{"compound": "wurtzite AlN", "system": "Mo incorporated on the Al sublattice (MoAl), charge +1, spin 1, about C3v symmetry, nucleus: N with 3 Al at 1.90 to 1.92 Å and 1 Mo at 1.96 Å, 1.96 Å from the atom with the most spin, mean of 3 alike", "method": "r2SCAN on HSE06 geometries", "¹⁴N nuclear quadrupole coupling constant [MHz]": -0.50, "spin density integrated over the atom's Voronoi cell [electrons]": 0.074}